Computed values

| Compound | Space group | Theory | Remark | Result | measured |
|---|---|---|---|---|---|
| BiLa₃S₂ | P-3m1 | PET-OMAD-S (machine-learned potential) | - | C44 45.33 GPa; isotropic Poisson ratio (VRH) 0.341; longitudinal wave speed cL in a polycrystal 3.740 km s⁻¹; polycrystalline shear wave velocity 1.837 km s⁻¹; θD^el 202.4 K | - |
| CoF₆Pt | P-31c | PET-OMat-S (machine-learned potential) | - | C44 39.53 GPa; isotropic Poisson ratio (VRH) 0.255 | - |
| Au₂BaGa₂ | I4/mmm | PET-OMat-S (machine-learned potential) | - | C44 23.56 GPa; isotropic Poisson ratio (VRH) 0.370; longitudinal wave speed cL in a polycrystal 2.881 km s⁻¹; polycrystalline shear wave velocity 1.309 km s⁻¹; θD^el 152.4 K | - |
| AlGa₂NP₂ | I-4m2 | PET-OMat-S (machine-learned potential) | - | C44 70.87 GPa; isotropic Poisson ratio (VRH) 0.249; empirical-model Hv 8.662 GPa; longitudinal wave speed cL in a polycrystal 6.691 km s⁻¹; polycrystalline shear wave velocity 3.867 km s⁻¹; θD^el 492.4 K | - |
| Mo₂Ta₃ | I4/mmm | EAM (force field) | - | C44 95.06 GPa; isotropic Poisson ratio (VRH) 0.328; longitudinal wave speed cL in a polycrystal 4.719 km s⁻¹; polycrystalline shear wave velocity 2.389 km s⁻¹; θD^el 310.2 K | - |
| Ba₃FeO₉Ta₂ | P-3m1 | SevenNet-l3i5 (machine-learned potential) | - | C44 29.55 GPa; isotropic Poisson ratio (VRH) 0.360; longitudinal wave speed cL in a polycrystal 4.906 km s⁻¹; polycrystalline shear wave velocity 2.296 km s⁻¹; θD^el 317.0 K | - |
| CdP₂Sn chalcopyrite | - | DFT-r2SCAN | - | C44 43.38 GPa; isotropic Poisson ratio (VRH) 0.291; longitudinal wave speed cL in a polycrystal 4.752 km s⁻¹; polycrystalline shear wave velocity 2.581 km s⁻¹; θD^el 291.2 K | Debye temperature 264 K (chalcopyrite) |
| CuTi₂W | P4/mmm | EAM (force field) | doubtful: it relaxed to a cell whose proportions differ from the given one's by over 8% | C44 93.42 GPa; isotropic Poisson ratio (VRH) 0.319; longitudinal wave speed cL in a polycrystal 5.238 km s⁻¹; polycrystalline shear wave velocity 2.703 km s⁻¹; θD^el 358.7 K | - |